Simulation summary

AgCu2Fr3Sb2 [C2/m]; PBEsol (remark: doubtful: the cell and its end members may not have kept one structure); enthalpy of mixing ΔH_mix from the R-3m end members Fr3Ag3Sb2 and Fr3Cu3Sb2 -0.853 meV atom⁻¹